DFT results

rev-vdW-DF2 run on CH2C(O)CHC(CH)O adsorbed on Ru(0001) precovered with 3.9 O per nm², 1.02 nm² cell finished: nearest surface Ru distance from adsorbate C = 1.98 Å, nearest surface Ru distance from adsorbate O = 2.05 Å, maximum C–C bond distance in the adsorbate = 1.47 Å, largest C-O bond length inside the adsorbate = 1.32 Å